crystal & symmetry & case & method & remark & result \\
\hline
CsKO & F-43m & - & LDA & - & lattice parameter a 6.594 angstrom; density 4.356 g/cm^3; average nearest-neighbor distance ⟨d$_{NN}$⟩ 2.855 angstrom; minimum distance from O to its nearest neighbors 2.855 angstrom; largest O–ligand distance in the first coordination shell 2.855 angstrom \\
Nb$_{2}$Se$_{5}$ & C2/m & - & PBE+D2 & - & formation energy from the elements -0.29 eV atom⁻¹ \\
MgCdS$_{2}$ & R3m & -3% isotropic strain within the (10-10) plane & GLLB-SC & - & theoretical band gap 3.51 eV \\
Fe$_{2}$CoPt & Pmm2 & (001) biaxial strain, ε$_{∥}$ = +1.6%, ε$_{⊥}$ = 0 & PBE & - & average nearest-neighbor distance ⟨d$_{NN}$⟩ 2.500 angstrom; minimum distance from Co to its nearest neighbors 2.438 angstrom; largest Co–ligand distance in the first coordination shell 2.972 angstrom \\
Al4AsN3 & P-43m & - & PBEsol & - & formation energy from the elements -0.85 eV atom⁻¹ \\
Si$_{4}$C$_{3}$Ge & P3m1 & - & LDA & - & formation energy from the elements 0.07 eV atom⁻¹ \\
MgCdZn$_{2}$O$_{4}$ & P3m1 & pressure: 16 GPa & LDA & - & ΔV/V$_{0}$ -9.062 % \\
ZrTe$_{5}$ (zirconium pentatelluride) & Cmcm & uniaxial ε_[100] = +3%, ε$_{⊥}$ = 0 & PBE+D3(BJ) & - & average nearest-neighbor distance ⟨d$_{NN}$⟩ 2.904 angstrom; minimum distance from Te to its nearest neighbors 2.783 angstrom; largest Te–ligand distance in the first coordination shell 3.530 angstrom \\
Li6NbAsO8 & P2 & - & PBEsol & - & density 3.946 g/cm^3; average nearest-neighbor distance ⟨d$_{NN}$⟩ 1.926 angstrom; lattice parameter a 4.999 angstrom; lattice constant b 5.930 angstrom; unit-cell parameter c 5.074 angstrom; lattice parameter β (conventional cell) 109.3 ° \\
Cs$_{2}$Zn$_{3}$N$_{2}$S & P6/mmm & - & PBE+D3 & doubtful: it includes the strain energy of another functional's geometry & formation energy from the elements -0.12 eV atom⁻¹ \\
NaCoV$_{2}$O$_{6}$ & C2/m & - & PBE+U & - & formation energy from the elements -2.11 eV atom⁻¹ \\
MnCuGa$_{2}$ & P4/mmm & - & PBEsol & - & density 8.281 g/cm^3; average nearest-neighbor distance ⟨d$_{NN}$⟩ 2.601 angstrom; lattice parameter a 2.685 angstrom; unit-cell parameter c 7.177 angstrom; mean bond length between the Cu site and its 8 nearest neighbours 2.633 angstrom \\
TiNbCu$_{4}$ & F-43m & - & MACE-MPA-0 (machine-learned potential) & - & lowest optical phonon frequency at Γ (imaginary shown as negative) 83.60 1/cm \\
YLuH$_{6}$O$_{6}$ & P-6 & - & PBE & - & effective mass of electrons 0.52 m₀ \\
TaVS$_{8}$ & P422 & keeping the TaNbS$_{8}$ lattice & MS2 & doubtful & density of electronic states g(E) within roughly 0.2 eV on either side of the Fermi level 0.220 states/eV per atom; maximum spin magnetic moment on a single atom 1.258 Bohr magnetons \\
Ga$_{3}$SbN$_{4}$ & P-43m & - & PBE & - & density of electronic states g(E) within roughly 0.2 eV on either side of the Fermi level 0.254 states/eV per atom \\